HSE06 on r2SCAN geometries run on amorphous InGaZnO4 (cooled at 270 K/ps), Ga atom (bonded to 4 O; 3.52 Å from the defect) at interstitial H (charge -1; as a hydroxyl; nearest metals Zn at 2.4 Å, Ga at 2.4 Å, Ga at 2.5 Å, In at 2.7 Å and Zn at 2.7 Å) (remark: such values missed their lab check; a learned potential made the glass; the structure isn't a minimum in HSE06; it may ionize in a larger cell; metals trap two of the electrons, and in HSE06 such forms are almost never as stable as charge +1) finished: ⁷¹Ga NMR quadrupolar coupling parameter C_Q = 10.3 MHz